crystal & symmetry & theory & result \\
\hline
CrPd$_{12}$Ga$_{3}$ & P4/mmm & r2SCAN & formation enthalpy -0.4 eV atom⁻¹ \\
TmAuIn & P$\bar{6}$2m & r2SCAN & mean Bader basin volume V$_{Bader}$ of Tm 16.1 Å³; mean Bader basin volume V$_{Bader}$ of Au 27.7 Å³; mean Bader basin volume V$_{Bader}$ of In 22.1 Å³ \\
Au$_{6}$Ge$_{2}$Sb & C2/m & r2SCAN & number of electrons in occupied 5d states per Au atom 9.6; E$_{F}$-referenced center of mass of the occupied Au 5d partial DOS -4.67 eV; number of electrons in occupied 4s states per Ge atom 1.8; E$_{F}$-referenced center of mass of the occupied Ge 4s partial DOS -8.17 eV; number of electrons in occupied 4p states per Ge atom 2.6; E$_{F}$-referenced center of mass of the occupied Ge 4p partial DOS -3.94 eV \\
Y$_{3}$AmV$_{4}$O$_{16}$ & C222 & r2SCAN & effective mass of electrons 42.00 mₑ \\